Calculated properties

With PBEsol, we obtain for a S-on-P substitution (3-fold site) in RhNiP (P31m) (site fraction 1/9) a substitution energy of 1.1 eV.
Calculations on a Cl-on-Se substitution (next to 1 Cd, 2 Pb and 3 Sn) in PbCdSn₂Se₄ (P2/m) (site fraction 1/16) with r2SCAN+SOC (remark: doubtful: it includes the strain energy of another functional's geometry) yield a substitution energy of -0.3 eV.
Calculations on Hf₈C₄N (R-3m) with HSEsol yield a density of states within about 0.4 eV of the Fermi level of 0.277 states/eV per atom.
With HSE06, we obtain for CsLiCdTe₂ (100) (I-4m2) (t_film = 9.2 Å) a calculated smallest direct gap of 2.631 eV.